compound & case & functional & remark & transition level above valence band of amorphous InGaZnO4 (+2/0) [eV] \\
\hline
near-interface oxygen vacancy in a-SiO$_{2}$/a-InGaZnO$_{4}$ & 0.1 Å into the amorphous SiO2 from interface 2, at a site bonded to 2 In + 1 Si & r²SCAN & one site in one model; a nearby site is lower; a lower state of another sort isn't counted; the same calculation in HSE06 missed its lab check & 1.00 \\